{"compound": "TiSnTaS6", "space_group": "Cm", "system": "free-standing 2D crystal, 2 ML", "method": "rVV10", "electronic density of states near the Fermi level (within about 0.2 eV) [states/eV per atom]": 0.305}
{"compound": "Ba2Mg6Ge3", "space_group": "P31m", "system": "Si_Ge center, 1 in every 9 substituted", "method": "r2SCAN+SOC", "electronic density of states near the Fermi level (within about 0.4 eV) [states/eV per atom]": 0.357}
{"compound": "Pt3Sn4", "space_group": "R-3m", "method": "MACE-MPA-0 (machine-learned potential)", "formation energy [eV atom⁻¹]": -0.52}
{"compound": "ZnC4H2O4", "space_group": "C2/c", "system": "P_C center (next to 1 H), 1 in every 16 substituted", "method": "DD-r2SCANH", "remark": "doubtful", "calculated max. energy gap near EF [eV]": 4.705}
{"compound": "Rh3NiGa2", "space_group": "P4/mmm", "system": "Sn_Ga center, 1 in every 8 substituted", "method": "rev-vdW-DF2", "electronic density of states near the Fermi level (within about 0.4 eV) [states/eV per atom]": 0.825, "spin polarization around the Fermi energy [%]": -31.90, "net μ_spin per cell [μ_B]": 5.077, "max. atomic spin moment ms [μ_B]": 0.729}
{"compound": "In2GaP3", "space_group": "Pmm2", "system": "Ge_P center (site 4 of 4), 1 in every 12 substituted", "method": "r²SCAN", "lattice constant a [Å]": 4.024, "unit-cell parameter b [Å]": 12.25, "length of lattice vector c [Å]": 5.842, "avg. dopant–NN distance (4 neighbors) [Å]": 2.588, "ΔV_atom/V_atom [%]": 0.891}
{"compound": "Mg2Hg2STe3", "space_group": "Pm", "method": "HLE16", "hole effective mass mh* harmonically averaged over directions [mₑ]": 0.387}
{"compound": "(100)-oriented La4HfAs5 surface", "space_group": "I4", "system": "film thickness 14.1 Å", "method": "GGA-PBEsol", "electron work function [eV]": 3.36}
{"compound": "(100)-oriented BaMg2AgSi surface", "space_group": "I4mm", "system": "film thickness 9.1 Å", "method": "r²SCAN", "electronic density of states near the Fermi level (within about 0.2 eV) [states/eV per atom]": 0.462}
{"compound": "Rh6CoCuGa8", "space_group": "I4/mmm", "method": "r²SCAN", "electronic density of states near the Fermi level (within about 0.4 eV) [states/eV per atom]": 0.355, "spin polarization around the Fermi energy [%]": -4.49, "max. atomic spin moment ms [μ_B]": 1.189, "alloy formation enthalpy from the P4/mmm parent compounds Rh3CoGa4 and Rh3CuGa4 [meV/atom]": 10.11}
{"compound": "Ba3Mg4Zn4", "space_group": "I-42m", "system": "K substituting for Ba, 1 in 9", "method": "vdW-DF-C09", "remark": "doubtful: it includes the strain energy of another functional's geometry", "substitution energy [eV]": 0.90}
{"compound": "Sc5InGaN7", "space_group": "R3m", "method": "GGA-PBEsol", "formation energy [eV atom⁻¹]": -1.48}
{"compound": "CoPdGe2Si2", "space_group": "R3m", "system": "(11-20) surface, 4.0 Å film", "method": "r2SCAN+rVV10", "electronic density of states near the Fermi level (within about 0.2 eV) [states/eV per atom]": 0.419}
{"compound": "Hf2WAl3", "space_group": "R-3m", "method": "GGA-PBEsol", "calculated E_gap [eV]": 0.00}
{"compound": "Y2OI2", "space_group": "C2/m", "method": "r2SCAN-L", "electronic density of states near the Fermi level (within about 0.4 eV) [states/eV per atom]": 0.495}
{"compound": "(100)-oriented In4GaAs2Sb3 surface", "space_group": "Imm2", "system": "film thickness 6.7 Å", "method": "PET-OMat-S (machine-learned potential)", "surface energy per unit area [J/m^2]": 0.39}